First-principles data

[GLLB-SC] SnGeSeTe (space group #6), uniaxial strain ε = +1.6% along [010]: calculated minimum vertical band gap = 0.907 eV
[DFT-PBE] ordered GaP₀.₅As₀.₅ (space group #115): average volume per atom = 22 Å^3/atom
[DFT-PBE] Sc4In3N7 (space group Cm) (remark: doubtful): harmonic average of the effective mass of holes over crystal directions = 0.495 m0
[DFT-PBEsol] BaCd₂Sb₂ (space group #164) (remark: without LO-TO splitting): highest Γ-point phonon frequency = 139 cm-1
[SevenNet-0 (machine-learned potential)] Mg₂HgSeTe₂ (space group #156): average volume per atom = 33 Å^3/atom
[DFT-PBE] MgSnH₃ (space group #63), pressurized to 4 GPa: DOS near EF (about ±0.2 eV) = 0.161 states/eV per atom
[DFT-PBEsol] TaOs₂Al (space group #225): DOS near EF (about ±0.2 eV) = 0.056 states/eV per atom
[DFT (LDA)] WRe (space group #65) (remark: doubtful: it includes the strain energy of another functional's geometry): formation energy per atom = 0.2 eV per atom
[DFT (LDA)] Se (space group C2/m), at 1 GPa (remark: doubtful): DOS near EF (about ±0.2 eV) = 0.151 states/eV per atom
[DFT-PBEsol] CuAu-ordered In₀.₅Ga₀.₅Sb (remark: doubtful: the k-mesh, or the interpolation on it, may be too coarse): longitudinal acoustic velocity (polycrystalline average) = 3.660 km/s, transverse elastic wave velocity in the polycrystal = 2.002 km/s, θD from elastic constants = 210.5 K
[DFT (r2SCAN)] ZrSi₂ (space group #225): calculated band gap Eg = 0.0 eV; vs observed: ZrSi2 (Cmcm): band gap = 0 eV (metallic, no gap)
[HSE06@PBE] YNbO4 (space group P21), -0.8% biaxial strain in the (100) plane: calculated minimum vertical band gap = 4.796 eV; vs observed: unstrained YNbO4 (C2/c): optical gap = 4.4 eV (luminescence excitation spectrum)
[DFT-PBE] cubic SrZrO₃, biaxial ε∥ = +3%, (111) plane: lattice parameter a = 4.218 Å, mass density = 5.027 g/cc, ⟨dNN⟩ = 2.274 Å, shortest Sr–neighbor distance in the first coordination shell = 2.932 Å, longest center-to-vertex distance in the Sr coordination polyhedron = 3.033 Å, strain along the (111) plane normal = -2.234 %; vs observed: unstrained SrZrO3 (cubic perovskite, Pm-3m): a = 4.154 Å; unstrained SrZrO3 (cubic, Pm-3m): density = 5.48 g/cm³ (theoretical density)
[PBE+D3(BJ)] In₅Ga₃Se₆S₂ (space group #156), uniaxial ε_[0001] = +1.6%, ε⊥ = 0: me* = 0.11 m0
[DFT-PBE] Zr₂GeSiO₈ (space group #82), +3% (110) biaxial strain, out-of-plane dimension fixed: ⟨dNN⟩ = 1.817 Å, shortest Si–neighbor distance in the first coordination shell = 1.685 Å, longest center-to-vertex distance in the Si coordination polyhedron = 1.698 Å
[DFT-PBEsol] ordered AlP₀.₅As₀.₅ (space group #156): θD from elastic constants = 434.8 K